Computed values

According to ωB97M-V//r2SCAN+rVV10, the reaction GeH2* → Ge* + H2(g) (elimination from an adsorbed fragment; the group's H leaves with one of its own H atoms) bridging neighbouring atoms of two dimers in one row (Si and Si) on otherwise H-passivated Si(001)-2×1 surface (2.36 nm² simulation cell) (remark: not checked against measurements) has a barrier height of 1.80 eV and a backward barrier from the adsorbed products of 1.02 eV. At the r2SCAN+rVV10 level, the reaction O-H* + SiMe3(NMe2) → O-SiMe3* + HNMe2 (first ligand exchange) on β-Si3N4 (0001) surface with OH and NH densities of 6.0 and 6.0 nm⁻², respectively (1.50 nm² simulation cell) (remark: this method missed its lab check on barriers) shows an E_a (relative to the adsorbed state) of 0.56 eV, an apparent activation energy (TS relative to the separated reactants) of -0.37 eV, a backward barrier from the adsorbed products of 1.44 eV and an overall reaction barrier, maximum energy rise from any state to a subsequent state, including product desorption of 0.90 eV. According to HSE06-D3(BJ)//r2SCAN+rVV10, the reaction SiH2Cl2 → SiH2Cl* + Cl* on bare Ge(100), with buckled dimers (p(2×2)) (1.28 nm² cell) (remark: r2SCAN+rVV10 missed its lab check on barriers; a lower path may exist) has an activation energy E_a referenced to the adsorbed state of 0.31 eV and an apparent barrier (transition state vs. separated reactants) of -0.35 eV. According to optB88-vdW//r2SCAN+rVV10, the reaction O-H* + Zr(NMe2)4 → O-Zr(NMe2)3* + HNMe2 (Zr(NMe2)4 = tetrakis(dimethylamido)zirconium) on amorphous Al2O3 with 7.2×10¹⁴ OH/cm² (1.11 nm² periodic slab model) (remark: r2SCAN+rVV10 missed its lab check on barriers; crowded by its periodic images; includes a surface proton's move; one patch of a glass that a learned potential made; the slab has a lower form) has an activation energy E_a referenced to the adsorbed state of 0.21 eV. At the RPBE//r2SCAN+rVV10 level, the reaction SnH2* → Sn* + H2(g) (elimination from an adsorbed fragment; the group's H leaves with one of its own H atoms) bridging neighbouring atoms of two dimers in one row (Ge and Ge) on germanium monolayer on silicon (001)-(2×1), hydrogen-passivated away from the reaction site (2.36 nm² simulation cell) (remark: not checked against measurements) shows a barrier height of 1.49 eV and a backward barrier from the adsorbed products of 1.30 eV. According to r2SCAN+rVV10, the reaction O-H* + HfCpCl3 → O-HfCl3* + CpH (HfCpCl3 = trichloro(cyclopentadienyl)hafnium) on methylated amorphous SiO2 (a model of SiOCH), with 2.8 Si-CH3 and 1.4 OH per nm² (1.45 nm² cell) (remark: this method missed its lab check on barriers; one patch of a glass that a learned potential made; the slab may have a lower form) has an activation energy E_a referenced to the adsorbed state of 1.20 eV and an apparent barrier (transition state vs. separated reactants) of 0.41 eV. At the rev-vdW-DF2//r2SCAN+rVV10 level, the reaction MoO2Cl2 → MoO2Cl* + Cl* at a full inhibitor layer of acetic acid (bound by AcOH + OH* → C2H3O2* + H2O; 5.7 per nm²) on wurtzite-structure (B4) CoO(0001) with 5.7 bridging OH per nm², standing in for the native oxide of cobalt (1.40 nm² periodic slab model) (remark: not checked against measurements; from a constrained structure, not a true saddle; its electronic state is in doubt; this method nearly closes the oxide's gap) shows an activation energy E_a referenced to the adsorbed state of 1.57 eV. At the optB88-vdW//r2SCAN+rVV10 level, the reaction Hf(NMe2)4 → Hf(NMe2)3* + NMe2* (with further changes of bonds; Hf(NMe2)4 = tetrakis(dimethylamido)hafnium) on hydroxylated (-111) surface of monoclinic HfO2 with terminal and bridging OH coverages of 2.3 and 2.3 nm⁻², respectively (1.31 nm² periodic slab model) (remark: r2SCAN+rVV10 missed its lab check on barriers) shows an activation energy E_a referenced to the adsorbed state of 0.69 eV and an apparent barrier (transition state vs. separated reactants) of -2.09 eV. At the HSE06-D3(BJ)//r2SCAN+rVV10 level, the reaction BH2* → BH* + H* (decomposition of an adsorbed fragment; the group's H moves to a surface Si atom that is three or more bonds from its site, and its B atom bonds to a surface Si atom that is two bonds from its site) at the two atoms of one dimer (Si-BH2 and Si-H) on otherwise clean (2×1)-Si(001) with a lone C atom right below the active site (2.36 nm² simulation cell) (remark: r2SCAN+rVV10 missed its lab check on barriers; the surface rearranged as it relaxed) shows a barrier height of 0.93 eV and a backward reaction barrier of 1.09 eV. According to RPBE//r2SCAN+rVV10, the reaction Cl* + BuSH → SBu* + HCl (BuSH = butanethiol) on Cu(100), with half a layer of Cl in fourfold hollows (c(2×2)) (1.01 nm² cell) (remark: r2SCAN+rVV10 missed its lab check on barriers) has an activation energy E_a referenced to the adsorbed state of 1.70 eV and an apparent barrier (transition state vs. separated reactants) of 1.98 eV.